Simulation summary

Ca70Cu10Ti20 glass by r2SCAN meta-GGA (remark: a learned potential made the glass) => density 2.102 g/cm³, mean coordination 12.0, mean bond length 3.604 Å, formation energy 0.142 eV/atom
amorphous Ta50Pb25Ti25 oxide by r²SCAN+rVV10 (remark: a learned potential made the glass) => density 6.991 g/cm³, Young's modulus 66.0 GPa, mean coordination of the cations 5.68, mean bond length 2.104 Å, formation energy -2.82 eV/atom